| Compound | System | Method | Remark | Result |
|---|---|---|---|---|
| 15 atomic planes of N-terminated cubic (rock-salt) TiN(111) sandwiched between two bcc Mo(110) electrodes | bottom-up, matched 10:9:10 in-plane cells, ≤ 0.9% lattice strain, aligned close-packed directions | r²SCAN | an idealized interface | interplanar separation across the lower Mo/TiN interface 1.24 Å; smallest molybdenum-nitrogen distance between the lower Mo and the TiN 2.08 Å; smallest molybdenum-titanium distance between the lower Mo and the TiN 2.91 Å |
| La-substituted wurtzite Al0.67Sc0.33N (16.7% cation-site substitution) | biaxially strained (+1%) (0001) film, single Al24Sc16La8N48 SQS, coherent polarization reversal through the layered hexagonal phase | HSE06 on r²SCAN+rVV10 geometries | not checked against measurements | activation barrier for ferroelectric switching 215.8 meV per formula unit |